| Formula | Case | Functional | Remark | Binding energy of the W 4f7/2 photoemission line (zero at the Fermi level, calibrated using one measured line) [eV] | XPS chemical shift of W 4f7/2 from the substrate component [eV] |
|---|---|---|---|---|---|
| bare (110)-oriented tungsten surface | surface W atom (bonded to 10 W, and to O and C of the adsorbate; 0.1 Å above the adsorbate-free surface's top heavy atom; one of 5 alike) beside the adsorbed product of the step W(CO)5* → W(CO)4* + CO* (earlier: W(CO)6 dissociates at its bond to CO), surface concentration Γ = 0.88 nm⁻² | RPBE ΔSCF on r2SCAN+rVV10 geometries | its lab check passed, but had no case like this; the product may have lower forms | 31.55 | 0.16 |